Simulation summary

formula & system & functional & remark & stable charge state across the Si0.5Ge0.5 band gap [e] \\
\hline
Si dangling bond (backed by one Ge, one O and one Si) with added H near the interface of SiO2 on Si0.5Ge0.5(001) strained to Si & d_int = 0.7 Å (in Si0.5Ge0.5, from interface #2) & r²SCAN & one site in one model; shallow levels aren't counted; a lower structure may be missing & 0.00 \\